Calculated properties

Crystal  Case  Functional  Remark  Result
clean (010)-oriented NiSi surface (Pnma convention, b shorter than a and c)  surface Ni atom (bonded to 4 Si, and to Cl of the adsorbate; 0.2 Å above the adsorbate-free surface's top heavy atom) beside intact adsorbed SnCl4, at a coverage of 0.89/nm²  PBEsol ΔSCF on r2SCAN+rVV10 geometries  its lab check passed, but had no case like this; the thin slab distorts; the surface is metastable, as it has a lower form; partly dissociated, with a bond stretched by over 18%; its calibration, in a metal, may not carry over; at best metastable, as a reacted form is lower  Ni 2p3/2 core-level binding energy relative to EF (calibrated against one experimental peak) 852.88 eV
clean NiAl(110) slab  surface Ni atom (bonded to 6 Al and 4 Ni, and to C of the adsorbate; 0.1 Å below the adsorbate-free surface's top heavy atom; one of 2 alike) beside reacted GaMe3 (split into C2H6Ga (on Ni) and CH3 (on Al and Ni)), at a coverage of 1.08/nm²  RPBE ΔSCF on r2SCAN+rVV10 geometries  its lab check passed, but had no case like this; other products may be lower  Ni 2p3/2 core-level binding energy relative to EF (calibrated against one experimental peak) 852.59 eV; Ni 2p3/2 CLS relative to the substrate component -0.28 eV